Computed values

HSE06 on r2SCAN geometries gives an O atom (bonded to 1 In and 2 Ga; 3.11 Å from the defect) at an O vacancy (charge +2; the missing O was bonded to 3 Ga; nearest metals Ga at 2.0 Å, Ga at 2.1 Å, Ga at 2.2 Å, Ga at 2.9 Å and Ga at 3.5 Å) in amorphous 1:4:1 indium-gallium-zinc oxide (remark: such values missed their lab check; a learned potential made the glass; includes a lasting rearrangement of the glass) a ¹⁷O quadrupole coupling C_Q (eQV_zz/h) of 4.39 MHz. r2SCAN+rVV10 predicts that t-phase HfO₂ (P42/nmc) with 6.25% Al (cation-site basis) and 1.56% compensating O vacancies (O-site basis) (epitaxially strained to the (111) plane of the polar phase at -1% biaxial strain, in its own lowest-energy orientation, single Hf₃₀Al₂O₆₃ SQS) (remark: not checked against measurements; the tetragonal cell is distorted, and is tetragonal only on average) has a min(a_pc, b_pc, c_pc) of 5.041 Å, an intermediate pseudocubic lattice parameter of 5.043 Å and a largest pseudocubic lattice parameter of 5.179 Å.